Simulation summary

rock-salt MgO supercell with 2 of its 16 Mg atoms replaced by Be, (111) film in coherent epitaxy on TiN, one quasi-random atomic arrangement of symmetry P1 by r2SCAN+rVV10 (remark: not checked against measurements) -> relative contribution of O orbitals to the VB edge 0.97, O contribution to the conduction band minimum 0.50, Mg contribution to the conduction band minimum 0.40, Be contribution to the conduction band minimum 0.10
rutile TiO2 with 1 Mg for Ti and 2 Ta for Ti in 8 formula units, lowest arrangement found, stress-free, space group Imm2 by r2SCAN+rVV10 (remark: not checked against measurements) -> relative contribution of O orbitals to the VB edge 0.98, Ti contribution to the conduction band minimum 0.88, Ta contribution to the conduction band minimum 0.06, O contribution to the conduction band minimum 0.05
anatase polymorph of TiO$_2$ with substitution of 1 Ti by Sr and 2 O by F in every 8 formula units, minimum-energy configuration among those examined, no residual stress, sp. gr. P$\bar{4}$2m by r2SCAN+rVV10 (remark: not checked against measurements) -> relative contribution of O orbitals to the VB edge 0.92, relative contribution of F orbitals to the VB edge 0.05, Ti contribution to the conduction band minimum 0.98
rutile modification of TiO$_2$, (100) film strained 50% of the way to the lattice of RuO2, space group Pnn2 by r2SCAN+rVV10 (remark: not checked against measurements) -> relative contribution of O orbitals to the VB edge 0.99, Ti contribution to the conduction band minimum 0.96
Ruddlesden-Popper Sr4Ti3O10 with 4 Ca for Sr in 2 formula units, lowest arrangement found, stress-free, space group Aea2 by r2SCAN+rVV10 (remark: not checked against measurements; the Ruddlesden-Popper cell can't hold tilts that may lower it) -> relative contribution of O orbitals to the VB edge 0.98, Ti contribution to the conduction band minimum 0.93
TiO$_2$ in the rutile structure with Si occupying 1 of the Ti sites in 8 formula units, (110)-oriented film, in-plane lattice parameters fixed to those of SnO$_2$, space group P1 by r2SCAN+rVV10 (remark: not checked against measurements; for one orientation of the dopants) -> relative contribution of O orbitals to the VB edge 0.98, Ti contribution to the conduction band minimum 0.92, O contribution to the conduction band minimum 0.08
perovskite-type SrTiO$_3$ in which barium replaces 2 of the strontium atoms in 8 formula units, one quasirandom arrangement, vanishing stress tensor, sp. gr. Cm by r2SCAN+rVV10 (remark: not checked against measurements) -> relative contribution of O orbitals to the VB edge 0.99, Ti contribution to the conduction band minimum 0.93
rutile-based superlattice of TiO$_2$ and HfO$_2$ layered parallel to the (100) plane, space group P2, fully relaxed cell, 3/1 cation-plane repeat by r2SCAN+rVV10 (remark: not checked against measurements) -> relative contribution of O orbitals to the VB edge 0.98, Ti contribution to the conduction band minimum 0.92, O contribution to the conduction band minimum 0.05
rutile TiO$_2$ with 2 Sc_Ti and 1 V_O per 8-f.u. cell, epitaxial (001) film at -2% biaxial strain, lowest in energy of the configurations tested, Imm2 by r2SCAN+rVV10 (remark: not checked against measurements) -> relative contribution of O orbitals to the VB edge 0.99, Ti contribution to the conduction band minimum 0.90, O contribution to the conduction band minimum 0.08
rutile TiO2 with 1 Mg for Ti and 2 F for O in 8 formula units, lowest arrangement found, stress-free, space group C2/m by r2SCAN+rVV10 (remark: not checked against measurements) -> relative contribution of O orbitals to the VB edge 0.94, Ti contribution to the conduction band minimum 0.93, O contribution to the conduction band minimum 0.06
perovskite CaTiO3 with 3 Hf for Ti in 8 formula units, one quasi-random cell, stress-free, space group P1 by r2SCAN+rVV10 (remark: not checked against measurements) -> relative contribution of O orbitals to the VB edge 0.94, Ti contribution to the conduction band minimum 0.93, O contribution to the conduction band minimum 0.06
rock-salt MgO supercell with 8 of its 16 Mg atoms replaced by Be, stress-free P1 structure, one SQS configuration by r2SCAN+rVV10 (remark: not checked against measurements; the rock-salt cell is probably only metastable) -> relative contribution of O orbitals to the VB edge 0.97, O contribution to the conduction band minimum 0.53, Be contribution to the conduction band minimum 0.26, Mg contribution to the conduction band minimum 0.21